Calculated properties

Compound  System  Theory  Remark  Oxygen 1s core-level binding energy minus its mean value in the film without defects [eV]
low-density amorphous InGaZnO4 (4.75 g/cm³)  O atom (neighbours Zn at 1.90 Å (which has 5 O), In at 2.01 Å (4 O), In at 2.03 Å (5 O)), non-defective cell, melt-quench realization 2  r²SCAN ΔSCF  not checked against measurements; a learned potential made the glass  -0.64